Simulation summary

The initial uptake of HfCl4 after the inhibitor trimethoxy(phenyl)silane (100 Pa; a layer with a one-molecule gap in each cell wherever it stays) on bare W(110) versus amorphous Si3N4 with 4.3 NH2 and 4.3 NH per nm² (precursor at 10 Pa) was studied in transition-state theory on r2SCAN+rVV10 (no better than guessing on published processes) (remark: this method missed its lab check on sticking probabilities; first steps on ideal surfaces, not a film's selectivity; one patch of a glass that a learned potential made; the slab has a lower form; this approach missed its lab check on selectivity; uptake on Si3N4 may be too high; uptake on W(110) may be too high), where its log10 of the uptake rate on W(110) over that on Si3N4 (150 °C) equals 0.0, its log10 of the uptake rate on W(110) over that on Si3N4 (250 °C) equals 0.0 and its log10 of the uptake rate on W(110) over that on Si3N4 (350 °C) equals 0.0.